{"compound": "KAuHfTe3", "space_group": "P21/m", "method": "r2SCAN+rVV10", "average Bader volume per K atom [Å^3]": 21.3, "average Bader volume per Au atom [Å^3]": 24.0, "average Bader volume per Hf atom [Å^3]": 14.7, "average Bader volume per Te atom [Å^3]": 39.5}
{"compound": "Cs2CuMnBr6", "space_group": "No. 129", "method": "r2SCAN+U+rVV10", "average Bader volume per Cs atom [Å^3]": 35.8, "average Bader volume per Cu atom [Å^3]": 12.4, "average Bader volume per Mn atom [Å^3]": 12.1, "average Bader volume per Br atom [Å^3]": 33.9}